First-principles data

[GFN1-xTB (tight binding)] Al2In3NP4 (#160): lowest optical phonon at the zone centre (negative if imaginary) = 34.58 cm⁻¹
[GGA-PBEsol] PbSi6C7 (I-4m2): lowest optical phonon at the zone centre (negative if imaginary) = 87.13 cm⁻¹
[PET-OMat-S (machine-learned potential)] OsYNaH6 (#216), at 8 GPa: lowest optical phonon at the zone centre (negative if imaginary) = 168.6 cm⁻¹
[GAM] GaVO4 (I-4): lowest optical phonon at the zone centre (negative if imaginary) = 78.01 cm⁻¹